Simulation summary

At the RPBE level, the (110) surface of CrAu4 (I4/m) (13.8 Å film) shows a density of states within about 0.2 eV of the Fermi energy of 0.401 states/eV per atom, a spin polarization P close to the Fermi level of 25.37 % and a largest local spin magnetic moment μ_spin of 4.068 μ_B.